Simulation summary

When a sulfur dopant on an oxygen site (S$_\text{O}$) (2-fold site) in K$_2$H$_6$CoP$_2$O$_8$ (#12) (1 out of 16) is calculated with hybrid DFT (HSE06), the theoretical widest gap near the Fermi level is 4.787 eV, the theoretical gap between filled and empty levels is 4.787 eV, the net spin moment of the cell is 6 μB and the largest spin moment on one atom is 2.729 μB. When the Sr$_2$MgSn(110) surface (#225) (11.3 Å thick) is calculated with TM, the work function is 2.90 eV. When the WCo$_3$(100) surface (#59) (8.1 Å thick) is calculated with PBEsol+DMFT, the largest lasting moment of a d shell in the paramagnet is 0.577 μB, the largest instantaneous moment of a d shell is 1.545 μB and the mass enhancement of the quasiparticles is 1.764. When a neutral gold-site vacancy (V$_\text{Au}$) in PdAu$_2$Sn$_2$ (#15) (supercell size: 30 atoms) is calculated with HSE12s, the density of states within about 0.4 eV of the Fermi level is 0.320 states/eV per atom. We ran DFT (PBEsol) on Li$_2$BeGe (#44) and found that its lattice constant a is 4.109 Å, its lattice constant b is 4.110 Å, its lattice constant c is 5.810 Å, its density is 3.233 g/cm³, its mean distance to the nearest neighbour is 2.516 Å and its mean distance from Ge to its 8 nearest neighbours is 2.516 Å. We ran DFT (PBEsol) on neutral cobalt on the iron site (Co$_\text{Fe}$) (next to 6 Fe) in Nb$_3$Fe$_7$CoAl (#156) (36-atom cell, μ$_i$ = μ$_i$(pure element)) (remark: not the ground state) and found that its formation energy is -0.03 eV. We ran HISS on the (110) surface of CuMoO4 (Cmcm) (4.8 Å film) and found that its largest spin moment on one atom is 0.781 μB. When neutral cadmium on the mercury site (Cd$_\text{Hg}$) in Cd$_2$HgSe$_3$ (#4) (supercell size: 24 atoms) is calculated with DFT (r2SCAN), the theoretical widest gap near the Fermi level is 0.602 eV and the theoretical gap between filled and empty levels is 0.602 eV.